Q: What does r²SCAN+U give for Ni2OF3 (Amm2)?
A: The E_compound − E_competing phases is 100 meV/atom.

Task: estimate the r²SCAN result for LiAgSe (P-43m).
Answer: E_compound − E_competing phases 20 meV/atom

Task: estimate the r²SCAN+rVV10 result for K2SbAs3Te2 (P-1).
Answer: E_compound − E_competing phases 30 meV/atom

Task: estimate the r²SCAN result for LiIrGe (Fdd2).
Answer: E_compound − E_competing phases 117 meV/atom and D(EF) 0.08 per eV per atom

Q: What does r²SCAN give for NaAgI2 (I4_1/amd)?
A: The E_compound − E_competing phases is 32 meV/atom.

Q: What does r²SCAN give for Cs2LiInF6 (R-3m)?
A: The E_compound − E_competing phases is 11 meV/atom.

Task: estimate the r²SCAN+rVV10 result for Sc2CF2 (R-3m).
Answer: E_compound − E_competing phases 21 meV/atom

Q: What does r²SCAN give for LiCuFe2TeS3 (P2221)?
A: The E_compound − E_competing phases is 31 meV/atom.

Q: What does r²SCAN give for NbPtB (Cmcm)?
A: The E_compound − E_competing phases is 8 meV/atom and the D(EF) is 0.38 per eV per atom.

Q: What does PBE give for Li2Ni2ZnGa3 (Pn-3m)?
A: The E_compound − E_competing phases is -10 meV/atom.

Q: What does r²SCAN+rVV10 give for Au2SiS4 (C2/m)?
A: The E_compound − E_competing phases is 53 meV/atom.

Q: What does r²SCAN give for MnCrVSe3 (Cc)?
A: The E_compound − E_competing phases is 52 meV/atom.

Task: estimate the rev-vdW-DF2 result for TlBiO2 (P4mm).
Answer: E_compound − E_competing phases 52 meV/atom

Q: What does r²SCAN+U give for manganese(II) titanate (R3c)?
A: The E_compound − E_competing phases is 37 meV/atom.

Task: estimate the r²SCAN result for Fe2CrVO6 (R3).
Answer: E_compound − E_competing phases 11 meV/atom

Q: What does r²SCAN+rVV10 give for YC7I2 (C2/m)?
A: The E_compound − E_competing phases is 51 meV/atom.

Q: What does r²SCAN give for LuNi3Zn2 (P6/mmm)?
A: The E_compound − E_competing phases is 28 meV/atom.

Q: What does r²SCAN+rVV10 give for Cs2CdPdCl6 (Fm-3m)?
A: The E_compound − E_competing phases is 30 meV/atom.

Q: What does r²SCAN+rVV10 give for Ba2Zn2TiN4 (P4_2/mcm)?
A: The E_compound − E_competing phases is 141 meV/atom.

Q: What does r²SCAN give for Li11Co2N7 (P1)?
A: The E_compound − E_competing phases is 39 meV/atom.

Task: estimate the r²SCAN+U result for Mn2Fe3Ti3O12 (P1).
Answer: E_compound − E_competing phases 20 meV/atom

Q: What does r²SCAN give for Sc3Os3BeSi2 (P-62m)?
A: The E_compound − E_competing phases is 10 meV/atom and the D(EF) is 0.67 per eV per atom.

Task: estimate the r²SCAN+rVV10 result for Lu2CdTe4 (Fd-3m).
Answer: E_compound − E_competing phases 10 meV/atom

Q: What does r²SCAN give for Y2NbReN6 (R3)?
A: The E_compound − E_competing phases is 36 meV/atom.

Q: What does r²SCAN+U give for Ag3NiF6 (P2_1/c)?
A: The E_compound − E_competing phases is 11 meV/atom.

Q: What does r²SCAN give for LiBe(SO4)F (Cc)?
A: The E_compound − E_competing phases is 27 meV/atom.

Q: What does r²SCAN+rVV10 give for B5PSe2S2 (P3m1)?
A: The E_compound − E_competing phases is 50 meV/atom.

Q: What does r²SCAN+rVV10 give for BaGa2SnSe6 (P1)?
A: The E_compound − E_competing phases is 27 meV/atom.

Task: estimate the r²SCAN result for potassium metaarsenite (Ibam).
Answer: E_compound − E_competing phases 37 meV/atom

Task: estimate the r²SCAN result for YZr2B5H (R-3m).
Answer: E_compound − E_competing phases 57 meV/atom and D(EF) 0.19 per eV per atom

Task: estimate the rev-vdW-DF2 result for Si2O3Br2 (C2).
Answer: E_compound − E_competing phases 40 meV/atom

Q: What does r²SCAN+U give for FeMo2O4 (I4_1/amd)?
A: The E_compound − E_competing phases is -12 meV/atom.